Simulation summary

Ta3Mo5 [C2] / DFT-HSE06 / computed bandgap 0.00 eV
Pb3SnS4 [R-3m], +1.2% biaxial strain in the (0001) plane / HISS / computed bandgap 0.53 eV
ZnSiP2 (zinc silicon diphosphide) [#115] / DFT-HSE06 / atomic volume 19.0 Å³ per atom
BaCu4As2 [#65], 5 GPa / DFT-HSE06 / density of electronic states g(E) within roughly 0.2 eV on either side of the Fermi level 0.279 states/eV per atom
RhCu2Al3 [#123] / DFT-PBEsol / atomic volume 13.0 Å³ per atom
SnGe [P3m1] / DFT-r2SCAN / lowest zone-centre optic mode frequency (negative when imaginary) 37.06 cm^-1
RaAu2F6 [#71] / DFT-PBEsol (remark: without LO-TO splitting) / top zone-centre optical mode 523 cm^-1
Ti2SiGe3 [#156], keeping the Sn2SiGe3 lattice / optB88-vdW / computed minimum direct band gap 0.412 eV
BaCaZnMg [#216] / optB88-vdW / atomic volume 32.5 Å³ per atom
InGaAlSb3 [Cc] / DFT-r2SCAN / computed minimum direct band gap 0.736 eV
BaPtWO6 [P312] / DFT-PBEsol / elastic Debye temperature θ_D 286.6 K
PdP2O6 [#53] / N12 / formation energy from the elements -1.78 eV atom⁻¹
Ti6NiAs2 [#189] / r²SCAN+SOC / density of electronic states g(E) within roughly 0.2 eV on either side of the Fermi level 0.749 states/eV per atom
TaMo3 [Immm] / BEEF-vdW / atomic volume 16.4 Å³ per atom
NiPt [#221] / SevenNet-0 (machine-learned potential) (remark: without LO-TO splitting) / top zone-centre optical mode 177 cm^-1
BaCaMg [#107], +2% biaxial strain parallel to (110), zero out-of-plane strain / DFT-HSE06 / density of electronic states g(E) within roughly 0.2 eV on either side of the Fermi level 1.018 states/eV per atom / Fermi velocity averaged over the Fermi surface 3.152 10⁵ m/s / elastic strain energy 3.953 meV per atom / average in-plane stress (tensile positive) 0.711 GPa
Gd3MoO6 [R-3] / DFT-HSE06 (remark: doubtful: the run may have ended in a false, metastable or unconverged electronic or spin state) / computed bandgap 1.67 eV
CoNiB2 [#38], 4 GPa / optB88-vdW / atomic volume 7.9 Å³ per atom
CdMgSSe [#160], +0.75% biaxial strain parallel to (0001) / DFT-r2SCAN / computed bandgap 1.74 eV
Hg4ZnS4Se [#160] / DFT-PBEsol / atomic volume 24.7 Å³ per atom
Bi4As2S3 [#164] / rVV10 / directional harmonic mean hole mass ⟨1/m_h*⟩⁻¹ 0.210 m₀ / G_H 27.59 GPa / polycrystalline Young's modulus (Hill) 68.65 GPa / C11 100.2 GPa / C12 27.58 GPa
W2Mo2Si7Ge [I4mm], at 3 GPa / DFT-PBEsol / atomic volume 13.3 Å³ per atom
LaZrNbO6 [#149] / MACE-MPA-0 (machine-learned potential) / formation energy from the elements -3.29 eV atom⁻¹
TiNbCuAl3 [R3m] / DFT-HSE06 / density of electronic states g(E) within roughly 0.2 eV on either side of the Fermi level 0.377 states/eV per atom